GeAs2Te4 [R-3m, No. 166], substitutional manganese on the germanium site (Mn_Ge), 1 of 4 replaced
functional: HSE06 hybrid DFT
remark: doubtful: it includes the strain energy of another functional's geometry
substitution energy: -1.20 eV

ZnSn3Te4 [P4/mmm, No. 123]
functional: r2SCAN meta-GGA
D(E) averaged from about 0.4 eV below to about 0.4 eV above EF: 0.197 states/eV per atom

TiNbCAs [P-3m1, No. 164], (11-20) slab, d_slab = 4.9 Å
functional: optB88-vdW
remark: doubtful: it includes the strain energy of another functional's geometry
surface energy: 2.37 J/m^2

NiWO4 [P21/c], (001) surface, 7.5 Å film
functional: r2SCAN meta-GGA
remark: doubtful: the cell's symmetry or starting geometry may have kept it from a lower structure
surface energy: 1.18 J/m^2

BaMnAlIn2 [P4/mmm]
functional: r2SCAN meta-GGA
computed band-gap energy: 0.00 eV

Pb3S2Se [C2/c, No. 15]
functional: PET-MAD-S 1.6 (machine-learned potential)
atomic volume: 27.7 Å³ per atom

MgPbSSe [P2/m, No. 10], neutral magnesium-on-lead antisite (Mg_Pb) (next to 2 S and 4 Se), simulation box of 32 atoms
functional: r2SCAN meta-GGA
mean radial shift ⟨Δr⟩ of the defect's first neighbours (negative if inward): -0.214 Å
largest displacement magnitude among host-lattice atoms: 0.469 Å

β-Sn3N4 [P63/m, No. 176]
functional: HSE06 hybrid DFT
atomic volume: 16.5 Å³ per atom